DFT results

Calculations on AuSb(110) in Fm-3m, no. 225 (film thickness 8.0 Å) with HSE12s yield a calculated E<sub>g</sub> of 0.00 eV.
Calculations on a Bi substitutional on Si (Bi<sub>Si</sub>) in thortveitite (Sc<sub>2</sub>Si<sub>2</sub>O<sub>7</sub>) (site fraction 1/8) with DFT-LDA yield a net magnetic moment of the simulation cell (spin only) of 1 Bohr magnetons and a highest spin magnetic moment among all atomic sites of 0.313 Bohr magnetons.
Calculations on Au substituting for Si (4-fold site) in Pt2Si3 in P63/mmc (1 in 18) with DFT (r2SCAN) yield a density of states N(E) averaged over approximately E<sub>F</sub> ± 0.4 eV of 0.254 states/eV per atom.
Calculations on L12 Ni<sub>3</sub>Ge(311) in Pm-3m, no. 221 (film thickness 6.4 Å) with PET-OMat-S (machine-learned potential) yield a specific surface energy of 1.99 J/m².
With DFT-LDA, we obtain for TiAl<sub>12</sub>(001) in Im-3, no. 204 (film thickness 3.8 Å) a work function of 4.33 eV.
Calculations on CuIn<sub>5</sub>(100) in I4/mcm, no. 140 (film thickness 3.5 Å) with DFT (PBEsol) yield a specific surface energy of 0.63 J/m².
With DFT (PBEsol), we obtain for a neutral Rh-on-Al antisite in Ca2RhAl3 in R-3m (24-atom cell) a density of states N(E) averaged over approximately E<sub>F</sub> ± 0.4 eV of 0.567 states/eV per atom.
Calculations on a Pb substitutional on Cu (Pb<sub>Cu</sub>) in BaCu<sub>2</sub>O<sub>2</sub> in I4<sub>1</sub>/amd, no. 141 (site fraction 1/12) with mBEEF (remark: doubtful) yield a net magnetic moment of the simulation cell (spin only) of 0.335 Bohr magnetons and a highest spin magnetic moment among all atomic sites of 0.080 Bohr magnetons.
With hybrid DFT (HSE06), we obtain for Sn substituting for As in ZrNi5As in P4/mmm (1 in 4) a substitution energy of 1.07 eV.
Calculations on PtSbTe(001) in P2<sub>1</sub>3, no. 198 (film thickness 13.1 Å) with r²SCAN+SOC yield a work function of 4.65 eV.
With DFT (PBEsol), we obtain for a Be substitutional on Ni (Be<sub>Ni</sub>) in awaruite (Ni<sub>3</sub>Fe) (site fraction 1/24) a lattice constant a of 3.482 Å, a ⟨d⟩ from the doped site to its 12 NNs of 2.442 Å and a relative variation of the volume per atom of -0.536 %.
With DFT (r2SCAN), we obtain for Ga substituting for Si (5-fold site) in TbIrSi3 in I4mm (1 in 15) a substitution energy of 0.23 eV.
With DFT (PBEsol), we obtain for ordered CuIn<sub>0.5</sub>Al<sub>0.5</sub>S<sub>2</sub>(100) in I-42m, no. 121 (film thickness 10.8 Å) a calculated E<sub>g</sub> of 0.77 eV.
With hybrid DFT (HSE06), we obtain for SrPtAuAl<sub>5</sub>(100) in Imm2, no. 44 (film thickness 4.1 Å) a work function of 3.61 eV.
Calculations on a neutral Cu antisite on the Zn site (Cu<sub>Zn</sub>) in PdCuZn<sub>2</sub> in P4/mmm, no. 123 (calculated in a cell of 32 atoms) with OFR2 yield a density of states N(E) averaged over approximately E<sub>F</sub> ± 0.4 eV of 0.336 states/eV per atom.
Calculations on a neutral Ge antisite on the Ti site (Ge<sub>Ti</sub>) in TiPdGe in F-43m, no. 216 (calculated in a cell of 24 atoms) with DFT (PBEsol) yield a calculated largest energy gap near the Fermi level of 0.362 eV and a calculated energy of the lowest unoccupied state relative to the highest occupied state of 0.000 eV.